Calculated properties

Sc$_{4}$AsSe$_{3}$ (100) (space group I4/mmm) by DFT-r2SCAN -> r²SCAN adsorption energy E$_{ads}$ of molecularly adsorbed NH$_{3}$ -0.94 eV
Y15Ga3TeS11 (space group P1), (122) surface by DFT-r2SCAN -> r²SCAN adsorption energy E$_{ads}$ of molecularly adsorbed NH$_{3}$ -1.06 eV
HfCu6Zn2Al2Si2 (space group Immm), (101) surface by DFT-r2SCAN -> r²SCAN adsorption energy E$_{ads}$ of molecularly adsorbed NH$_{3}$ -1.27 eV
ordered Ca$_{2}$Sn$_{0.5}$Ge$_{0.5}$ (100) (space group P2$_{1}$/m) by DFT-r2SCAN -> r²SCAN adsorption energy E$_{ads}$ of molecularly adsorbed NH$_{3}$ -0.81 eV
ScTiC$_{2}$ (01$\bar{1}$2) (space group R$\bar{3}$m) by DFT-r2SCAN -> r²SCAN adsorption energy E$_{ads}$ of molecularly adsorbed NH$_{3}$ -1.13 eV
Al4BiSb3 (space group P-43m), (100) surface by DFT-r2SCAN -> r²SCAN adsorption energy E$_{ads}$ of molecularly adsorbed NH$_{3}$ -1.35 eV
Cu2MnTi3Se8 (space group R-3m), (0001) surface by DFT-r2SCAN -> r²SCAN adsorption energy E$_{ads}$ of molecularly adsorbed NH$_{3}$ -1.25 eV
Ca$_{3}$VAs$_{3}$ (001) (space group Pnma) by DFT-r2SCAN -> r²SCAN adsorption energy E$_{ads}$ of molecularly adsorbed NH$_{3}$ -0.88 eV
ordered Ga$_{0.25}$Al$_{0.75}$Sb (102) (space group I$\bar{4}$2m) by DFT-r2SCAN -> r²SCAN adsorption energy E$_{ads}$ of molecularly adsorbed NH$_{3}$ -1.51 eV
HfCu$_{6}$Ga$_{2}$Al$_{2}$Ge$_{2}$ (010) (space group Immm) by DFT-r2SCAN -> r²SCAN adsorption energy E$_{ads}$ of molecularly adsorbed NH$_{3}$ -1.34 eV
LiCa$_{2}$Si$_{3}$ (10$\bar{1}$1) (space group P6/mmm) by DFT-r2SCAN -> r²SCAN adsorption energy E$_{ads}$ of molecularly adsorbed NH$_{3}$ -1.02 eV
Ba3ZnO (space group Cmcm), (010) surface by DFT-r2SCAN -> r²SCAN adsorption energy E$_{ads}$ of molecularly adsorbed NH$_{3}$ -0.52 eV
Nd$_{4}$SmTbTa$_{2}$N$_{8}$ (100) (space group C2/m) by DFT-r2SCAN -> r²SCAN adsorption energy E$_{ads}$ of molecularly adsorbed NH$_{3}$ -0.93 eV
Y2Al2Si2As (space group R-3m), (01-15) surface by DFT-r2SCAN -> r²SCAN adsorption energy E$_{ads}$ of molecularly adsorbed NH$_{3}$ -1.02 eV
CeCoSn$_{2}$ (111) (space group P2$_{1}$/m) by DFT-r2SCAN -> r²SCAN adsorption energy E$_{ads}$ of molecularly adsorbed NH$_{3}$ -0.98 eV
Sr$_{4}$Zn$_{2}$O (001) (space group P4/nmm) by DFT-r2SCAN -> r²SCAN adsorption energy E$_{ads}$ of molecularly adsorbed NH$_{3}$ -0.62 eV
ThAu2InAl (space group P4/nmm), (112) surface by DFT-r2SCAN -> r²SCAN adsorption energy E$_{ads}$ of molecularly adsorbed NH$_{3}$ -1.20 eV
Mo$_{7}$Se$_{8}$ (10$\bar{1}$) (space group P$\bar{1}$) by DFT-r2SCAN -> r²SCAN adsorption energy E$_{ads}$ of molecularly adsorbed NH$_{3}$ -1.34 eV
BaAlSi (space group P-6m2), (10-11) surface by DFT-r2SCAN -> r²SCAN adsorption energy E$_{ads}$ of molecularly adsorbed NH$_{3}$ -0.66 eV
AuCu3-type LaSn$_{3}$ (111) by DFT-r2SCAN -> r²SCAN adsorption energy E$_{ads}$ of molecularly adsorbed NH$_{3}$ -0.81 eV
CoB (210) (space group Pnma) by DFT-r2SCAN -> r²SCAN adsorption energy E$_{ads}$ of molecularly adsorbed NH$_{3}$ -1.13 eV
BaSi (010) (space group Cmcm) by DFT-r2SCAN -> r²SCAN adsorption energy E$_{ads}$ of molecularly adsorbed NH$_{3}$ -0.51 eV
CrB-type YSi (010) (space group Cmcm) by DFT-r2SCAN -> r²SCAN adsorption energy E$_{ads}$ of molecularly adsorbed NH$_{3}$ -0.89 eV
Zr$_{6}$C$_{5}$N (131) (space group C2/m) by DFT-r2SCAN -> r²SCAN adsorption energy E$_{ads}$ of molecularly adsorbed NH$_{3}$ -0.81 eV